{"compound": "LiSbCr4O8", "space_group": "Imm2", "method": "SevenNet-0 (machine-learned potential)", "remark": "doubtful", "softest optical mode frequency at q = 0 (negative if unstable) [cm-1]": 125.2}
{"compound": "boron antimonide (BSb)", "system": "freestanding sheet", "method": "GGA-PBEsol", "remark": "without LO-TO splitting", "highest phonon wavenumber at q = 0 (without LO–TO splitting) [cm-1]": 718}
{"compound": "TaSi5C6", "space_group": "P3m1, No. 156", "method": "GGA-PBE", "crystal density [g/cm³]": 4.886, "mean nearest-neighbour distance [Å]": 1.918, "cell parameter a [Å]": 3.134, "cell parameter along the c axis [Å]": 15.72, "Ta-site bond length averaged over the 4 nearest neighbours [Å]": 2.075}
{"compound": "AlInO3", "space_group": "R3c, No. 161", "system": "same cell size and shape as GaAlO3", "method": "GGA-PBE", "computed smallest direct gap [eV]": 2.827}